Calculated properties

[PET-OMat-S (machine-learned potential)] ZrNbTe4 (P-3m1), Cr substituting for Nb, 1 in 4 (remark: doubtful: it includes the strain energy of another functional's geometry): substitution energy = 0.84 eV
[r2SCAN meta-GGA] chalcopyrite CuAlTe₂, Ni_Cu center, 1/8 substitution (remark: doubtful: the run may have ended in a false, metastable or unconverged electronic or spin state): substitution energy = 0.75 eV
[HSE06 hybrid DFT] LaRuSi₂ (P2₁/m), Au_Ru center, 1/8 substitution: substitution energy = 1.20 eV
[DFT (PBEsol)] Sc3PtNi2 (P4/mmm), Lu substituting for Sc (8-fold site), 1 in 12: substitution energy = 0.14 eV
[r2SCAN meta-GGA] SrGaP (Pnma), As substituting for P, 1 in 8: substitution energy = -0.02 eV
[DFT (PBEsol)] RbLaMo₂O₈ (P4/nnc), Ca_Rb center, 1/4 substitution: substitution energy = -0.67 eV
[r2SCAN+rVV10] ZrTiPd₂Cu₂In₂ (P4̄m2), Pb_In center (14-fold site), 1/8 substitution: substitution energy = 0.70 eV
[HSE06 hybrid DFT] Y₄Sc₃InN₈ (Imm2), Hf_Y center (site 4 of 4), 1/8 substitution (remark: doubtful): substitution energy = -0.34 eV
[MS0] Nb₃Mn₂Ru (P4/mmm), W_Nb center (next to 8 Mn and 6 Nb), 1/12 substitution (remark: doubtful: it includes the strain energy of another functional's geometry): substitution energy = 0.68 eV
[DFT (PBEsol)] Ga2AlB2As5 (Cm), Te substituting for B (site 1 of 2), 1 in 12 (remark: doubtful): substitution energy = 2.04 eV
[MACE-MPA-0+D3(BJ) (machine-learned potential)] TiSi2-type RuAl₂, Mn_Ru center, 1/16 substitution: substitution energy = 1.28 eV
[r2SCAN meta-GGA] Pb6Sn2Se7Te (Pm), S substituting for Se (site 4 of 7), 1 in 14: substitution energy = 0.06 eV
[SevenNet-0+D3(BJ) (machine-learned potential)] 2H-SnS₂ (P3̄m1), Te_S center, 1/18 substitution: substitution energy = 0.50 eV
[WC] beta-PbO₂, Se_O center, 1/16 substitution (remark: doubtful: it includes the strain energy of another functional's geometry): substitution energy = 2.12 eV
[r2SCAN meta-GGA] FeSi₂ (P4/mmm), Os_Fe center, 1/8 substitution: substitution energy = 0.26 eV
[HSE06 hybrid DFT] Si₁₁C (Pmm2), Sn_Si center (site 5 of 7), 1/44 substitution (remark: doubtful: it includes the strain energy of another functional's geometry): substitution energy = 0.96 eV
[WC] CsBe₂I₅ (C2), Te_I center (site 1 of 3), 1/20 substitution (remark: doubtful: it includes the strain energy of another functional's geometry): substitution energy = 2.12 eV
[DFT (PBEsol)] CaAg₆Ga₄ (P6̄m2), Cd_Ga center (9-fold site), 1/12 substitution: substitution energy = 0.41 eV
[HSE06 hybrid DFT] In₃GaAs₃Sb (Pmm2), Si_As center (next to 2 Ga and 2 In), 1/12 substitution (remark: doubtful): substitution energy = 1.65 eV
[DFT (PBEsol)] Mg₃Y₃AgCuZn (P3), In_Zn center, 1/6 substitution: substitution energy = -0.42 eV
[PET-OMat-S (machine-learned potential)] BaNiGa₂ (Cmcm), Cu_Ni center, 1/8 substitution: substitution energy = 0.29 eV
[r2SCAN+D3(BJ)] Sn₃Ge₂S₅Se₅ (P1), P_S center (site 2 of 5), 1/10 substitution: substitution energy = 2.07 eV
[r2SCAN+D3(BJ)] hexagonal perovskite Ba₅Ta₄O₁₅, P_O center (site 1 of 3), 1/15 substitution: substitution energy = 7.31 eV
[PET-OMat-S (machine-learned potential)] η2-AlCu (C2/m), Ni_Cu center (site 2 of 3), 1/15 substitution: substitution energy = -0.96 eV